Computed values

monoclinic VInMgO4 (C2/m) | r²SCAN+U | splitting between the top valence band and the next same-spin band 0.01 eV